DFT results

Calculations on [Ru(C₂H₇NO)(H₂O)₄]³⁺ in aqueous solution (octahedral, doublet, ligand bound by 1 alcohol OH and 1 amine N, protonated at coordinated alcohol O; ligand, in any protonation state: ethanolamine) with B3LYP-D4/C-PCM with 12 explicit outer waters yield a mean bond length from Ru to the ligand's alcohol OH of 2.039 Å, an average distance from ruthenium to the coordinated amino nitrogen of 2.082 Å, a d_avg(Ru–OH₂) of 2.065 Å, a count of donated hydrogen bonds to outer-sphere water of 11 and a H-bond count with outer waters (solute as acceptor) of 1.